First-principles data

With r²SCAN+U, we obtain for copper chromium oxide (CuCr2O4) (space group I41/amd, no. 141) an E_f of -1.9 eV/atom. Experiment gives CuCr2O4 (I41/amd) a formation enthalpy of -1293 kJ/mol (298 K).